First-principles data

r2SCAN molecular dynamics run on clean TiN(100) surface, one impact of a neutral 25 eV O atom, incident along the normal, aimed at a point 0.1 Å from the highest Ti atom, on a line that passes 0.10 Å from Ti 0.2 Å below the top and 0.10 Å from N 2.2 Å below the top, slab at 0 K, depths below the host's highest atom, negative above it (remark: the pseudopotentials make the closest collision's repulsion too high; one trajectory, not a mean) finished: distance from the impinging particle to its closest neighbor after 0.5 fs of simulation time = 3.19 Å, distance from the impinging particle to its closest neighbor after 4.1 fs of simulation time = 2.55 Å, distance from the impinging particle to its closest neighbor after 7.6 fs of simulation time = 1.90 Å, distance from the impinging particle to its closest neighbor after 11 fs of simulation time = 1.26 Å, distance from the impinging particle to its closest neighbor after 13 fs of simulation time = 1.03 Å, distance from the impinging particle to its closest neighbor after 18.4 fs of simulation time = 1.78 Å
r²SCAN run on amorphous In-Ga-Zn-O (In:Ga:Zn = 1:4:1), Ga atom (bonded to 4 O; 3.18 Å from the defect) at an O vacancy (charge 0; the missing O was bonded to 1 In and 2 Ga; nearest metals In at 1.2 Å, Ga at 1.6 Å, Ga at 3.2 Å, Ga at 3.3 Å and Ga at 3.4 Å) (remark: not checked against measurements; a learned potential made the glass; includes a lasting rearrangement of the glass; with the core hole its sign may differ) finished: initial-state Ga 1s binding energy relative to the average for gallium in the defect-free film = 0.19 eV, Ga 1s binding energy shift in the initial-state approximation, relative to the same atom without the defect = 0.03 eV
r²SCAN run on alpha-quartz silica, S_O-H_i associate, net spin 1 μB at charge +2 and 0 μB at charge +1, in a metastable form at charge +1 (remark: the same atoms are lower as another defect; the pair isn't bound at some charges; one charge would lose its carrier to a band; such values missed their lab check) finished: effective phonon frequency ħΩ for charge state +2 in the +2/+1 configuration coordinate diagram = 27 meV, Franck–Condon shift dFC in charge state +1, from the geometry of charge state +2 = 1.05 eV, S (q = +1, from the q = +2 geometry) = 27, effective phonon frequency ħΩ for charge state +1 in the +2/+1 configuration coordinate diagram = 30 meV, 0 K emission peak width (FWHM) for capture of a CBM electron by the +2 charge state = 0.60 eV
r2SCAN ΔSCF on r2SCAN+rVV10 geometries run on hydroxyl-covered hexagonal La2O3(0001) bearing 10.0 OH groups per square nanometer, surface O atom (bonded to 2 H and 2 La; donating 2 H bonds to O; 0.3 Å above the adsorbate-free surface's top heavy atom) beside reacted HCl (split into Cl (on La) and H (on O)), coverage 0.83 per nm² (remark: its lab check passed, but had no case like this; one of several forms of this termination; the surface is metastable, as it has a lower form; the substrate's O line converged slowly; other products may be lower) finished: O 1s XPS shift due to initial-state effects, measured from the substrate's own peak = 2.10 eV
r²SCAN run on amorphous In-Zn-O with In:Zn = 1:1, Zn atom (bonded to 4 O and 1 H; to 5 O without the defect; 2.21 Å from the defect) at an O vacancy holding two H (charge 0; as two H on metals; the missing O was bonded to 2 In and 2 Zn; nearest metals Zn at 2.0 Å, In at 2.1 Å, Zn at 2.5 Å, In at 2.7 Å and In at 3.4 Å) (remark: not checked against measurements; a learned potential made the glass; the structure isn't a minimum in HSE06; with the core hole its sign may differ) finished: initial-state Zn 1s binding energy relative to the average for zinc in the defect-free film = 0.33 eV, Zn 1s binding energy shift in the initial-state approximation, relative to the same atom without the defect = 0.18 eV
ωB97M-V/SMD//B3LYP-D4 run on intermediate in the aqueous cleavage of the Si-O bond of Si(CH=CH2)(CH3)2-OSiH3 (a cluster model of a silylated oxide or low-k film) by HF2⁻, 3 further explicit waters, etchant at 1 mol/L, associative path; at this point: adduct finished: Si-O Wiberg bond order (bond to the leaving group) = 0.42, charge of the central Si in Knizia's intrinsic atomic orbital scheme = 1.53 e, IAO partial charge of the leaving oxygen atom = -0.97 e, Si–F Wiberg index for the newly created bond = 0.34
r2SCAN+rVV10//rev-vdW-DF2 run on H2O* → OH* + H* on Ir(211) precovered with 14.6 F/nm², 1.09 nm² cell (remark: not checked against measurements; the layer rearranges into a lower form than its reference; the layer rearranges into a higher form than its reference, and a lower one may exist; the layer has a lower arrangement that the search missed) finished: reaction energy at infinite separation of the adsorbed species = 1.36 eV
rev-vdW-DF2 run on the reaction CuI* + Al* → AlI* + Cu* on Al-terminated θ-CuAl2(001) precovered with 15.7 Al per nm², 1.46 nm² cell (remark: the surface itself rearranges; the barrier may be too low, as DFT didn't follow the whole path; DFT didn't follow the whole path) finished: stretched Cu-I bond length in the TS geometry (bond breaking) = 2.67 Å, TS I···Al distance (bond formation) = 3.42 Å, transition-state imaginary-mode wavenumber with immobile slab atoms, sign dropped = 6 cm-1, net QTAIM charge on the adsorbate in the transition state = -1.47 e, E_ZPE(TS) − E_ZPE(IS) = -0.01 eV
DD-PBE0 on HSE06 geometries run on 4H-silicon carbide [P6_3mc], Ti_Si-N_i associate, 4H polytype, charge 0, spin 1/2, on the quasi-cubic site of Si, about Cs symmetry, nucleus: C with 4 Si at 1.85 to 1.90 Å, 3.93 Å from the atom with the most spin, mean of 2 alike finished: isotropic ¹³C hyperfine coupling constant = 12.4 MHz, axial component b of the carbon-13 hyperfine tensor (A∥ = a + 2b) = 2.77 MHz, local spin population from Voronoi analysis = 0.025 electrons
r2SCAN on r2SCAN+rVV10 geometries run on a-SiOₓ (x = 1.5, Si44O66 model), reaction Si-Si + H2 → Si-H + H-Si of one molecule with one Si-Si bond, at one 2.34 Å bond picked as typical, with the attacked Si bonded to 2 O and 2 Si, and the leaving Si to 4 Si at angles of 96°, 97° and 104° to the bond (remark: barely checked against measurements; the glass is a bond-switching model; other bonds change too; probably about 0.2 eV too low, to judge by coupled cluster on molecules) finished: relative TS energy ΔETS (w.r.t. the gas-phase reactant and guest-free glass) = 2.38 eV, activation energy Ea from the lowest-energy pre-reaction state at the bond = 1.95 eV
r2SCAN+rVV10 run on Si(001)-(2×1), bare except at the reaction site, reaction I* + H* → HI(g) (recombinative desorption) at facing atoms of two dimer rows (Si-I and Ge-H), 2.36 nm² cell (remark: this method missed its lab check on barriers; a state with two lone dangling bonds may have a lower, spin-polarized form; no saddle was found) finished: forward reaction barrier, Ea,fwd = 2.40 eV
LAK ΔSCF on r2SCAN geometries run on amorphous In-Ga-Zn oxide (In:Ga:Zn = 5:1:3), Ga atom (with a share of the trapped electrons; neighbours O at 1.87, 1.88 and 1.93 Å; nearest metal Zn at 2.46 Å; 1.42 Å from the defect) at an O vacancy (charge 0; the missing O was bonded to 1 In, 1 Ga and 1 Zn; nearest metals Ga at 1.4 Å, Zn at 1.6 Å, In at 2.1 Å, Zn at 3.3 Å and Zn at 3.4 Å) (remark: not checked against measurements; a learned potential made the glass) finished: Ga 2p core-level binding energy shift relative to the Ga average in the defect-free film = -0.63 eV
DD-r2SCAN run on silicon, C_Si-Sb_Si associate, net spin 1 μB at charge 0 and 0 μB at charge -1 (remark: such values missed their lab check) finished: emission bandwidth at 0 K for hole capture by a center of charge -1 = 0.17 eV
binary-encounter-Bethe (BEB) theory on G0W0 levels//ωB97X-D3(BJ) run on gaseous PHMe, name: hydrido(methyl)phosphorus (remark: not checked against measurements) finished: electron-impact total ionization cross section (TICS) at 10 eV = 0.124 Å², electron-impact total ionization cross section (TICS) at 12 eV = 0.603 Å², electron-impact total ionization cross section (TICS) at 15 eV = 1.55 Å², electron-impact total ionization cross section (TICS) at 20 eV = 3.39 Å², electron-impact total ionization cross section (TICS) at 30 eV = 5.83 Å², electron-impact total ionization cross section (TICS) at 50 eV = 7.44 Å²
HSE06 on r2SCAN geometries run on excess W atom dissolved in OSG (SiCOH) with 1 methyl : 3 Si, charge 0, mean over cells (remark: not checked against measurements; the glass is a bond-switching model; an electronic state is unsure; a saddle is unconfirmed; a lower path may be missing) finished: migration barrier over 10 Å from the lowest-energy site = 3.71 eV
LAK on r2SCAN geometries run on amorphous Ga-Zn-O with Ga:Zn = 1:1, O atom (bonded to 1 Ga and 2 Zn; 3.56 Å from the defect) at interstitial H (charge -1; as a hydroxyl; nearest metals Ga at 2.5 Å, Ga at 2.6 Å, Zn at 2.6 Å, Zn at 2.9 Å and Zn at 3.4 Å) (remark: such values missed their lab check; a learned potential made the glass; metals trap two of the electrons; includes a lasting rearrangement of the glass) finished: NQCC C_Q for ¹⁷O = 4.79 MHz
HSE run on α-gallium oxide [R-3c], point defect Li_Ga (remark: a further charge may be stable) finished: lower end of the stable charge-state range = -2 e
r²SCAN run on InAs [F-43m], in compression along [110], other stresses relaxed finished: stored elastic energy at 0.8% strain in compression = 0.4 meV per atom, stored elastic energy at 2% strain in compression = 2.8 meV per atom, stored elastic energy at 4% strain in compression = 11.8 meV per atom, stored elastic energy at 6% strain in compression = 27.5 meV per atom, stored elastic energy at 8% strain in compression = 50.6 meV per atom, stored elastic energy at 10% strain in compression = 81.8 meV per atom
PBEsol on r2SCAN geometries run on extra Ni atom in densified amorphous SiO2, Fermi level at mid-gap (remark: not checked against measurements; the glass is a bond-switching model) finished: minimum-energy charge state q = 1 e
HSE run on aluminum nitride, point defect Ru_Al, charge 0, spin 1/2, about C1 symmetry, nucleus: N with 3 Al at 1.84 to 1.88 Å and 1 Ru at 2.02 Å, 2.02 Å from the atom with the most spin, the lower in isotropic coupling's size of 2 such finished: local p-channel spin population (PAW-sphere projection) = 0.031 electrons
rev-vdW-DF2 run on clean RuO2(110) surface, ordered monolayer of the sulfonic acid C6H6O3S (R-SO3H → RSO3* + H*, R = phenyl, H* on a surface anion), 2.55 molecules per nm², 1 per cell (remark: not checked against measurements; r2SCAN+rVV10's magnetism here may be an artefact) finished: bare-surface work function Φ0 = 5.67 eV
DLPNO-CCSD(T)/CBS//B3LYP-D4 plus ωB97M-V/SMD solvation with no outer waters run on formation of [Pt(C2H8N2)2]²⁺ from [Pt(C2H8N2)(H2O)2]²⁺ and C2H8N2 with release of 2 H2O in aqueous solution, ligand, in any protonation state: ethylenediamine (remark: the same calculation in ωB97M-V/SMD missed its lab check; the method's mean absolute error on like measurements is 9.5 log units) finished: decadic logarithm of the complexation constant at 25 °C = 32.0
optB88-vdW on rev-vdW-DF2 geometries run on Ti(0001) (clean surface), ordered monolayer of the phosphonic acid C4H11O3P (R-PO(OH)2 → RPO3H* + ½ H2, R = butyl), 3.37 molecules per nm², 1 per cell (remark: not checked against measurements; r2SCAN+rVV10's magnetism here may be an artefact; a packing that reacted further is lower, so the layer may not last; without spin, though the layer may be magnetic) finished: per-molecule reaction energy ΔEr (from the uncoated surface and gaseous reactant, ΔEr < 0 favorable) = -4.41 eV
PBEsol ΔSCF on HSE06 geometries run on SiO2/Si(001) under 1.5% biaxial tension, O atom (bonded to 2 Si at 1.60 to 1.62 Å with an angle of 149°; 4.3 Å from the defect's centre; 4.2 Å into the amorphous SiO2 from the other interface) at interstitial H (charge -1; 5.3 Å into the amorphous SiO2 from the interface) in a stack (remark: atoms' shifts narrowly missed their lab check; one small model of the interface) finished: O 1s CLS vs. mean BE inside defect-free a-SiO2 = -0.76 eV, initial-state component of the O 1s binding-energy shift, referenced to the average peak position inside the pristine a-SiO2 = -0.61 eV, final-state term in ΔEB(O 1s), taking the interior mean of the defect-free amorphous SiO2 as zero = -0.15 eV